| Formula | Symmetry | Method | Remark | B/G ratio | Compressional wave velocity [km s⁻¹] | Transverse speed of sound [km s⁻¹] | Average speed of sound [km s⁻¹] | Debye temperature [K] | Minimum lattice thermal conductivity [W/(m K)] |
|---|---|---|---|---|---|---|---|---|---|
| LaPdZn2Al | Imm2, orthorhombic | r2SCAN | metallic, and in good metals electrons carry most of the heat | 4.32 | 4.05 | 1.70 | 1.93 | 212 | 0.57 |